DFT results

* In4BP5 (Cm), +2% biaxial strain in the (001) plane: GFN1-xTB (tight binding) energy relative to the unstrained cell 5.900 meV/atom, mean in-plane stress, positive in tension 2.014 GPa
* GeSi2O6 (C222), +0.75% biaxial strain in the (001) plane: MACE-MPA-0+D3(BJ) (machine-learned potential) energy relative to the unstrained cell 0.609 meV/atom, mean in-plane stress, positive in tension 0.896 GPa
* MgZnO2 (Pmn21), -3% uniaxial strain along [010]: revPBE+D3 energy relative to the unstrained cell 2.939 meV/atom, uniaxial stress, positive in tension -2.485 GPa
* SC16 gallium(III) arsenide (Pa-3), -3% biaxial strain in the (111) plane: r²SCAN+D3(BJ) energy relative to the unstrained cell 20.19 meV/atom, mean in-plane stress, positive in tension -5.384 GPa
* ZrO2 (P42/nmc), +3% shear strain between [001] and [100]: PET-OMat-S (machine-learned potential) energy relative to the unstrained cell 0.539 meV/atom, shear stress 0.496 GPa
* Ge3Si2 (R3m), -1.5% biaxial strain in the (100) plane: DFT (PBEsol) energy relative to the unstrained cell 5.838 meV/atom, mean in-plane stress, positive in tension -2.907 GPa
* ordered Sn0.75Si0.25O2 (Cmmm), +3% uniaxial strain along [001]: rigid-ion Morse (force field) energy relative to the unstrained cell 10.89 meV/atom, uniaxial stress, positive in tension 10.38 GPa
* MnCo3 (P4/mmm), +2% biaxial strain in the (001) plane: MEAM (force field) energy relative to the unstrained cell 2.890 meV/atom, mean in-plane stress, positive in tension 2.256 GPa
* TmYAg2 (Fm-3m), +0.75% biaxial strain in the (111) plane: MACE-MPA-0 (machine-learned potential) energy relative to the unstrained cell 1.024 meV/atom, mean in-plane stress, positive in tension 0.914 GPa
* ordered Hf0.5Zr0.5N (R-3m), -0.75% biaxial strain in the (0001) plane: PET-OMAD-S (machine-learned potential) energy relative to the unstrained cell 1.525 meV/atom, mean in-plane stress, positive in tension -2.823 GPa
* wurtzite beryllia (P63mc), +3.6% biaxial strain in the (0001) plane: DFT (PBE) energy relative to the unstrained cell 25.93 meV/atom, mean in-plane stress, positive in tension 15.65 GPa
* lithium fluoride, +0.5% uniaxial strain along [001]: MACE-MPA-0 (machine-learned potential) energy relative to the unstrained cell 0.059 meV/atom, uniaxial stress, positive in tension 0.450 GPa